DFT (r2SCAN) run on La4Zr3O12 (No. 1) finished: shear modulus μ = 53.5 GPa, modulus of elasticity = 138 GPa, Poisson coefficient = 0.29, ρ_calc = 6.07 g/cm³, bulk modulus under hydrostatic loading = 96.8 GPa, universal elastic anisotropy (AU) = 1.4
DFT (r2SCAN) run on ScCoGa3 (No. 221) finished: Co quadrupolar coupling magnitude = 33.0 MHz, highest Co NQR frequency = 7.06 MHz
DFT (r2SCAN) run on Y2Ga3Sn3 (No. 47) finished: volume-normalized absorption cross section of a small nanosphere in water (400–700 nm) = 10 μm²/μm³, volume-normalized absorption cross section of a small nanosphere in water (700–1350 nm) = 2.9 μm²/μm³
r2SCAN + SOC run on Sr5SeS4 (No. 12) finished: valence-band spin-orbit splitting ΔSO = 0.19 eV, magnitude of the valence-band spin splitting = 0.00 meV, valence-band spin-splitting coefficient α = 0.00 eV Å, conduction-band spin splitting = 0.00 meV, CB spin-splitting coefficient α = 0.00 eV Å